Computed values

compound; symmetry; theory; result; measured
Si; I41/a; PBE; formation energy from the elements 0.16 eV atom⁻¹; -
Cs₂ThI₆; Fm3̄m, No. 225; r2SCAN+rVV10; net magnetic moment μ 0.00 μ_B/atom; -
K₆Ni₅F₂₄; R3̄m, No. 166; r2SCAN+U; "largest atom-resolved magnetic moment 1.76 μ_B; spontaneous magnetization 0.00 T; energy change from FM to the most stable non-FM ordering -3 meV per magnetic atom"; -
CsCr₂Cl₆; Cm, No. 8; r2SCAN+U; calculated min. direct gap 0.91 eV; -
Ba₂HgCdTe₄; I4̄2m, No. 121; HSE06; net magnetic moment μ 0.00 μ_B/atom; -
Mn₂PCl; P4mm, No. 99; r2SCAN+rVV10; formation energy from the elements -0.62 eV atom⁻¹; -
thallium cyanamide (Tl₂CN₂); C2/m, No. 12; r2SCAN; volume per atom 22.7 A^3/atom; -
SrCdSiS₄; Ama2, No. 40; PBE; "calculated density 3.42 g cm⁻³; energy relative to the most stable decomposition products -12 meV/atom; cohesive energy 3.88 eV atom⁻¹"; SrCdSiS4 (orthorhombic): density = 3.559 g/cm³ (single crystal, calculated from X-ray cell)